crystal & case & theory & remark & gas pressure at 25 °C as log₁₀(p/bar) & gas pressure at 100 °C as log₁₀(p/bar) & gas pressure at 400 °C as log₁₀(p/bar) \\
\hline
added hydrogen atom in amorphous W2C & for 50% equilibrium filling of the most stable site under ideal H2 gas, averaged over the simulated samples & PBEsol on rescaled r²SCAN geometries & not checked against measurements; a learned potential made the glass & -1.2 & 0.4 & 3.3 \\
added argon atom in amorphous WSi2 & mean over cells, most stable site half filled in equilibrium with ideal Ar gas & RPBE on rescaled r²SCAN geometries & not checked against measurements; a site's energy may be too low, if the glass itself settled; a cell of the glass isn't fully settled; a most stable site has a host atom moved to another place, and a lower one may have been missed; a learned potential made the glass & 84.7 & 69.1 & 41.3 \\